- tetragonal Cs2Cd2AsTeCl (space group I4mm): r2SCAN net magnetic moment 0.00 μB/atom